Simulation summary

BSe [R3m], sheet, 1 layer by MACE-MPA-0+D3(BJ) (machine-learned potential) -> formation energy -0.16 eV per atom
rhombohedral Be3ZnTe3S [R3m] by DFT-HSE06 -> formation energy -0.58 eV per atom
tetragonal HfZr3NbN5 [I4mm] by r²SCAN+D3(BJ) -> formation energy -1.84 eV per atom
monoclinic Pd3Pt3CoAl2 [Cm] by DFT-r2SCAN (remark: doubtful: the run may have ended in a false, metastable or unconverged electronic or spin state) -> formation energy -0.60 eV per atom
YScRuAg [P4mm] by DFT-r2SCAN -> formation energy -0.47 eV per atom
La6In2GaGe [F222] by DFT (LDA) -> formation energy -0.53 eV per atom
orthorhombic LaPd4Ga [Cmmm] by DFT-r2SCAN -> formation energy -0.84 eV per atom
trigonal La2Al2PbGe3 [P3m1] by DFT-r2SCAN -> formation energy -0.51 eV per atom
trigonal RhCo [P3m1] by DFT-r2SCAN -> formation energy 0.05 eV per atom
trigonal Nb4Mn6SiGe [P-3m1] by DFT (LDA) (remark: doubtful: it includes the strain energy of another functional's geometry) -> formation energy -0.31 eV per atom
monoclinic NaHf3O6 [Cm] by GAM (remark: doubtful: it includes the strain energy of another functional's geometry) -> formation energy -2.59 eV per atom
monoclinic Mg2ZrTiO6 [P2_1/c] by optPBE-vdW (remark: doubtful: it includes the strain energy of another functional's geometry) -> formation energy -3.21 eV per atom
Hf3N [P6322] by rMS-RPBEl -> formation energy -0.91 eV per atom
tetragonal Ta4CoAl [P4/mcc] by mBEEF (remark: doubtful: it includes the strain energy of another functional's geometry) -> formation energy -0.16 eV per atom
orthorhombic Cs2Ca2H2Cl3F [Fmmm] by PET-MAD-S 1.6 (machine-learned potential) -> formation energy -2.09 eV per atom
tetragonal SrAu2Zn2 [P4/nmm] by PET-OMat-S (machine-learned potential) -> formation energy -0.54 eV per atom